{"formula": "matlockite-type CeClO", "xc": "MS0", "total magnetic moment per atom [Bohr magnetons per atom]": 0.33}
{"formula": "W2Co3Ni3", "sg": "R32", "case": "(10-10) surface, 3.9 Å film", "xc": "r²SCAN", "total magnetic moment per atom [Bohr magnetons per atom]": 0.54}
{"formula": "tetragonal Mn₂Pd₃", "sg": "I4/mmm", "case": "(101) surface, 9.0 Å thick film", "xc": "GGA-PBEsol", "remark": "not the ground state", "total magnetic moment per atom [Bohr magnetons per atom]": 1.84}
{"formula": "Co4Pt4Ni", "sg": "I4/mmm", "case": "(100) surface, 7.9 Å film", "xc": "GGA-PBEsol", "total magnetic moment per atom [Bohr magnetons per atom]": 1.09}
{"formula": "CrPd3Au", "sg": "C2/c", "xc": "r²SCAN", "remark": "not the ground state", "total magnetic moment per atom [Bohr magnetons per atom]": 0.78}
{"formula": "FeNi6", "sg": "R-3", "xc": "LDA", "total magnetic moment per atom [Bohr magnetons per atom]": 0.93}
{"formula": "orthorhombic Co₃Fe₂Ni₂Pt", "sg": "Cmmm", "xc": "vdW-DF-cx", "total magnetic moment per atom [Bohr magnetons per atom]": 1.51}
{"formula": "Ba3Fe2PbO9", "sg": "P-3m1", "xc": "BLYP", "total magnetic moment per atom [Bohr magnetons per atom]": 0.53}
{"formula": "tetragonal Co₂RhSc₃", "sg": "P4/mmm", "xc": "HSE06", "total magnetic moment per atom [Bohr magnetons per atom]": 0.08}
{"formula": "Fe3Ni4Pd", "sg": "Cmmm", "xc": "LAK", "total magnetic moment per atom [Bohr magnetons per atom]": 1.52}
{"formula": "CaLaCo4P4", "sg": "P4/mmm", "case": "(101) surface, 3.5 Å film", "xc": "GGA-PBEsol", "total magnetic moment per atom [Bohr magnetons per atom]": 0.24}
{"formula": "orthorhombic O₃RuY", "sg": "Pnma", "xc": "r²SCAN", "total magnetic moment per atom [Bohr magnetons per atom]": 0.20}
{"formula": "orthorhombic Co₄LaSi", "sg": "Cmmm", "xc": "GGA-PBEsol", "total magnetic moment per atom [Bohr magnetons per atom]": 0.48}
{"formula": "wolframite-type FeMoO₄", "xc": "HSE06", "total magnetic moment per atom [Bohr magnetons per atom]": 0.67}
{"formula": "FeNi₂", "case": "slab model of the (001) surface, thickness of about 9 Å, with substitution of the outermost Fe by Pt", "xc": "EV93", "total magnetic moment per atom [Bohr magnetons per atom]": 1.05}
{"formula": "CdCoOS", "case": "(100) film, about 11 Å thick (on the ordered crystal's own axes), with Ca for the outermost Cd", "xc": "HSE06", "remark": "doubtful: the cells may differ in a second way, such as a distortion that only some of them made, so their differences needn't come from the stated change", "total magnetic moment per atom [Bohr magnetons per atom]": 0.58}